DFT results

- BaSn2P2 (space group P42mc), (100) surface: DFT (r2SCAN) ionization energy 2.90 eV
- zinc blende GeC(2 1 0) surface (space group F-43m): DFT (r2SCAN) ionization energy 5.00 eV
- Sc6MoO12(0001) surface (space group R-3): r²SCAN+rVV10 ionization energy 6.99 eV
- RbCu2TaTe4(0 1 0) surface (space group Ama2): r²SCAN+rVV10 ionization energy 4.13 eV
- Tl2GeS3(1 0 0) surface (space group P-1): DFT (r2SCAN) ionization energy 5.23 eV
- Mg6SeS5 (space group C2/m), (131) surface: DFT (r2SCAN) ionization energy 5.72 eV
- MgSiAsP(0 1 2) surface (space group I212121): DFT (r2SCAN) ionization energy 5.42 eV
- tetragonal TlInTe2(1 0 0) surface (space group I4/mcm): r²SCAN+rVV10 ionization energy 5.52 eV
- elpasolite Cs2NaInF6(1 0 0) surface: DFT (r2SCAN) ionization energy 6.89 eV
- PtS2(0001) surface (space group R-3m): r²SCAN+D4 ionization energy 6.21 eV
- calcite-type AlBO3(10-14) surface (space group R-3c): DFT (r2SCAN) ionization energy 7.83 eV
- Ga2S3(0001) surface (space group P-3m1): r²SCAN+rVV10 ionization energy 5.55 eV
- NaNbO2(0001) surface (space group P63/mmc): DFT (r2SCAN) ionization energy 2.73 eV
- wurtzite MgSe (space group P63mc), (10-10) surface: DFT (r2SCAN) ionization energy 6.42 eV
- HoInO3(11-20) surface (space group P63cm): r²SCAN+rVV10 (remark: 4f levels left out) ionization energy 6.04 eV
- Rb2HgAsBr6(1 1 1) surface (space group Fm-3m): r²SCAN+rVV10 ionization energy 6.05 eV